DFT results

## α-cristobalite SiO2(101) surface with 4.9 single silanol groups per nm², band of the Mo-O stretch of O bonded to Mo and Si (mixed with the Si-O stretch of O bonded to Mo and Si; one mode per cell) at the reacting site before the step O-MoCl4* + SiH4 → O-MoHCl3* + SiH3Cl (earlier: MoCl5 binds at O-H and loses Cl as HCl), simulation cell of 1.6 nm²
PBEsol results
remark: not checked against measurements
infrared intensity (per cell, field normal to the surface): 370 km/mol